Computed values

Q: What does PET-OMat-S+D3(BJ) (machine-learned potential) give for tetragonal In2GaP3 [I-4m2, tetragonal] (fixed In2GaAs3 cell) (remark: doubtful: a control may not isolate what it is meant to, or may not be quite as described)?
A: The polycrystalline shear modulus in the Voigt-Reuss-Hill approximation is 33.09 GPa, the polycrystalline Young's modulus (Hill) is 76.29 GPa, the elastic constant C11 is 84.91 GPa, the elastic constant C12 is 3.12 GPa, the elastic constant C13 is 21.01 GPa and the elastic constant C33 is 69.45 GPa.